a free-standing (100) film of 6 cation layers cut from monoclinic (P21/c) ZrO2, with 3 H2O taken up on each face per 28 Å² cell
functional: r²SCAN+rVV10
remark: not checked against measurements; some molecules are loosely bound and turn easily; sensitive to the arrangement of H; the k-mesh can miss a band edge
ionisation potential averaged over the two faces: 6.55 eV
electron affinity χ (two-surface average): 2.25 eV
theoretical Eg (counting any surface states): 4.3 eV